[r2SCAN] cubic SiC (3C, F-43m) doped with 7.6×10²⁰ cm⁻³ Tl (1.56% of the C sites), periodically doped with neutral impurities, r2SCAN cell parameters from before doping, excluding SOC (remark: not checked against measurements; its carriers are neither clearly free nor bound): Tl contribution to the conduction band minimum = 2.1 %, conduction band edge spin splitting (minority minus majority) = 0.008 eV